First-principles data

KPdH [Cmcm], (100) surface, 8.2 Å film by HSE -> ionization potential 3.88 eV
CdCaBaPAs [Cmc2₁, #36], (100) surface plane, 6.5 Å film by GGA-PBEsol -> surface energy 0.93 J/m²
Au3Zn [P-6m2], (11-20) surface, 5.8 Å film by SevenNet-0 (machine-learned potential) -> surface energy 0.72 J/m²
MnCN₂ [R-3m, #166], Ge_N defect, 1 in 16 by r2SCAN+rVV10 -> substitution energy 4.96 eV